Computed values

Within GGA-PBEsol, ordered Hg0.25Cd0.75S0.5Te0.5 (P3m1) is found to have a formation energy of -0.3 eV/atom.
TaCu (R-3m) was studied in GGA-PBE, where its formation energy equals 0.3 eV/atom.
Mn1 O8 P2 W1 (P2_1/m) was studied in PBE+U, where its formation energy equals -2.4 eV/atom.
Si6 Ta2 Ti1 (C222) was studied in GGA-PBEsol (remark: doubtful: it includes the strain energy of another functional's geometry), where its formation energy equals -0.6 eV/atom.
C6 Ge1 Si5 (P3m1) was studied in optB88-vdW (remark: doubtful: it includes the strain energy of another functional's geometry), where its formation energy equals -0.1 eV/atom.
Bi4 La3 Pt3 (I-43d) was studied in optB88-vdW (remark: doubtful: it includes the strain energy of another functional's geometry), where its formation energy equals -0.9 eV/atom.
Within GGA-PBE, TaRuSe4 (P21/c) is found to have a formation energy of -0.3 eV/atom.
Within TPSS, Hf1 O3 Zn1 (R3c) is found to have a formation energy of -2.7 eV/atom.
Within TPSS, C5Si7 (P3m1) (remark: doubtful: it includes the strain energy of another functional's geometry) is found to have a formation energy of 0.0 eV/atom.
Within TPSS, a 2D sheet of Al1 Cd1 In1 S4 (remark: doubtful: it includes the strain energy of another functional's geometry) is found to have a formation energy of -0.7 eV/atom.
Within GGA-PBE, Br3 K1 Na1 (R-3c) is found to have a formation energy of -1.2 eV/atom.
Bi2 S1 Te2 (R3m) was studied in PBE+D3(BJ), where its formation energy equals -0.3 eV/atom.
ZrPtSe4 (P2/m) was studied in rev-vdW-DF2, where its formation energy equals -0.8 eV/atom.
Within AM05, Ge1 Hf2 O8 Zr1 (Pmm2) (remark: doubtful: it includes the strain energy of another functional's geometry) is found to have a formation energy of -3.0 eV/atom.
Within r²SCAN, Pb2Hf2N3F3 (Pmmm) is found to have a formation energy of -1.7 eV/atom.
O1 Te1 Zr1 (I-4m2) was studied in RPBE (remark: doubtful: it includes the strain energy of another functional's geometry), where its formation energy equals -1.0 eV/atom.